Computed values

F-terminated amorphous HfO2 (6.7 F nm⁻²), surface Hf atom (bonded to 5 O and F, and to N of the adsorbate; 3.4 Å below the adsorbate-free surface's top heavy atom) beside intact adsorbed SiMe2(NMe2)2, surface coverage 0.84 nm⁻² by HSE06 ΔSCF on r2SCAN+rVV10 geometries (remark: its lab check passed, but had no case like this; one small patch, and a learned potential made the glass; the surface is metastable, as it has a lower form; its calibration, in a metal, may not carry over; less sure for a transition metal in a compound) -> E_B(Hf 4f7/2) (adsorbate-free surface E_vac = 0, calibrated to one experimental line) 22.35 eV